Simulation summary

When Al3InBP5 (Cm) is calculated with DFT (r2SCAN), the crystallographic density Dx is 3.093 g/cc, the average nearest-neighbor distance is 2.235 Å, the lattice constant a is 12.61 Å, the lattice constant b is 3.765 Å, the c-axis lattice parameter is 9.332 Å and the conventional-cell β is 118.8 degrees.